DFT results

Task: estimate the DFT-r2SCAN result for an isolated Cu impurity in TiTaMoC₃ [Cmcm].
Answer: solution energy of Cu 3.21 eV, Cu solution enthalpy at saturation 3.21 eV, change in crystal volume on incorporating a single copper impurity 0.0 Å³ and ΔH_sol(saturation) − ΔH_sol(elemental reference) 0.00 eV

Q: What does r2SCAN+rVV10 give for KZr2SbTe2 [P-3m1]?
A: The area-weighted mean surface energy from the Wulff construction is 0.48 J m⁻², the degree of flatness of the equilibrium particle shape is 1.06, the elongation of the equilibrium morphology is 1, the sphericity Ψ of the equilibrium particle shape is 0.84 and the ΔEf (5 nm particle) is -0.918 eV/atom.

Q: What does DFT-r2SCAN give for MgRuB2 [Pnma]?
A: The bulk modulus is 188 GPa.

Q: What does DFT-r2SCAN give for Bi₂Si₂O₇ [C2/m]?
A: The shallow-acceptor binding energy (hydrogenic effective-mass model) is 86.9 meV, the acceptor Bohr radius is 5.2 Å, the hydrogenic donor binding energy is 62.8 meV, the orbit radius of a donor electron in the hydrogenic model is 6.9 Å and the static permittivity εs in the screened Coulomb potential of a point charge is 17.0.

Task: estimate the DFT-HSE06 result for MgCdPtO₄ [P4₁22].
Answer: computed VBM–CBM gap 3.45 eV

Task: estimate the r2SCAN+U result for FeTi₅Sn₂O₁₆ [C2/m].
Answer: density ρ 5.03 g/cm^3

Q: What does DFT-r2SCAN give for the (110) facet of Li₃Ni₂Zn₈ [I4̄3m] (remark: on (110), O next to Li and Ni, H to Ni)?
A: The kinetic barrier to dissociation of surface-bound H₂O with the r2SCAN meta-GGA is 0.64 eV and the r2SCAN transition-state energy for H₂O dissociation is -0.05 eV.

Task: estimate the r2SCAN+rVV10 result for Rb₂PrTe₂Br [P3̄m1] (remark: or more).
Answer: effective hole mass mh* along the direction of largest mass 50 m₀